First-principles data

DFT (r2SCAN) predicts that orthorhombic Co2Ge (dicobalt germanide) [Pnma, orthorhombic] has a surface energy for the energetically favored orientation and termination of 1.27 J/m2.
DFT (r2SCAN) gives orthorhombic Th2HTe3 [Pnma, orthorhombic] a surface energy for the energetically favored orientation and termination of 0.35 J/m2.